Compound	Space group	Case	Functional	Defect formation energy [eV]
FeGa7(BAs4O16)(AsO4)5	#1	neutral vacancy on the O sublattice (V_{O}), in the oxygen-rich limit	r²SCAN+U	2.5
PrNiSb	F-43m	neutral Ni vacancy, Ni-rich	r²SCAN+rVV10	-0.2
Ca2MgAgCd2As4	#12	neutral vacancy on the Ca sublattice (V_{Ca}), in the calcium-rich limit	r2SCAN	4.9
Sr3Si4Se	#62	neutral vacancy on the Se sublattice (V_{Se}), in the selenium-rich limit	r2SCAN	4.5
Sr2FeTiO6	#123	neutral vacancy on the O sublattice (V_{O}), in the oxygen-rich limit	r²SCAN+U	0.8
SrLaO2(O2)	#8	neutral vacancy on the Sr sublattice (V_{Sr}), in the strontium-rich limit	r2SCAN	9.1
Li5TaMo5Se8	#1	neutral vacancy on the Se sublattice (V_{Se}), in the selenium-rich limit	r²SCANh	3.5
Sr5Y2Pd17	#35	neutral vacancy on the Pd sublattice (V_{Pd}), in the palladium-rich limit	r2SCAN	0.4
La2WMoO6	#14	neutral vacancy on the Mo sublattice (V_{Mo}), in the molybdenum-rich limit	r²SCAN+U	0.6
L12 MnPt3	-	neutral vacancy on the Pt sublattice (V_{Pt}), in the platinum-rich limit	r2SCAN	1.8
LaMn3Ti4O12	Im-3	neutral O vacancy, O-rich	r2SCAN	5.8
normal spinel MgAl2O4	-	neutral vacancy on the O sublattice (V_{O}), in the oxygen-rich limit	r2SCAN	7.2
NiMn3Mo2N6	#166	neutral vacancy on the N sublattice (V_{N}), in the nitrogen-rich limit	r2SCAN	0.9
Cu8Ni4Fe3AlS16	#121	neutral vacancy on the Cu sublattice (V_{Cu}), in the copper-rich limit	r2SCAN	1.4
CaHf8Zr12Nb6N27	Fm-3m	neutral N vacancy, N-rich	PBEsol	0.9
Sm2Ge2O7	Pnma	neutral O vacancy, O-rich	r2SCAN	3.9
Ba2SrLa2Cu2Ti3O15	Pma2	neutral O vacancy, O-rich	r²SCAN+U	0.8
Tb2Ge2O7	#12	neutral vacancy on the O sublattice (V_{O}), in the oxygen-rich limit	r2SCAN	3.7
Al2VO4	#115	neutral vacancy on the vanadium sublattice (v_{V}), in the vanadium-rich limit	r²SCAN+U	0.5
MgCo2Al6O12	#141	neutral vacancy on the O sublattice (V_{O}), in the oxygen-rich limit	r²SCAN+U	6.7
MgTiGe3O9	P-1	neutral O vacancy, O-rich	r2SCAN	4.6
VNiPt2	#139	neutral vacancy on the Ni sublattice (v_{Ni}), in the nickel-rich limit	r2SCAN	1.0
NaBa3SiS3	#217	neutral vacancy on the S sublattice (V_{S}), in the sulfur-rich limit	r2SCAN	4.7
KBa3Ir6O19	#146	neutral vacancy on the O sublattice (V_{O}), in the oxygen-rich limit	r2SCAN	0.3
K3Au4Te4	P63/mmc	neutral K vacancy, K-rich	r2SCAN	2.8
RbPb2BiSe4	#166	neutral vacancy on the Pb sublattice (V_{Pb}), in the lead-rich limit	r2SCAN	3.0
AgCu2VTe4	P-42m	neutral Cu vacancy, Cu-rich	r2SCAN	0.8
ZrAuIn	#216	neutral vacancy on the Au sublattice (V_{Au}), in the gold-rich limit	r2SCAN	3.3
Nd2Ir2O7	Fd-3m	neutral O vacancy, O-rich	PBEsol	4.0
CdAl2SiP4	#7	neutral vacancy on the Cd sublattice (V_{Cd}), in the cadmium-rich limit	r2SCAN	3.4
HfAl4C4	#156	neutral vacancy on the Al sublattice (V_{Al}), in the aluminum-rich limit	r2SCAN	1.2
Ba4ZnInNb2O12	#123	neutral vacancy on the O sublattice (V_{O}), in the oxygen-rich limit	r2SCAN	-0.6